First-principles data

At the ωB97M-V//ωB97X-D3(BJ) level, the gas-phase dissociative electron attachment e⁻ + HfCl(NMe2) → Hf(NMe2) + Cl⁻ (remark: not checked against measurements; the spin-orbit correction may lower a closed shell slightly too much) shows a minimum energy thermochemically required for the reaction at 0 K of 1.65 eV.
According to B2GP-PLYP-D3(BJ)//ωB97X-D3(BJ), the gas-phase dissociative electron attachment e⁻ + BI2 → BI + I⁻ (remark: not checked against measurements) has a minimum energy thermochemically required for the reaction at 0 K of -0.66 eV.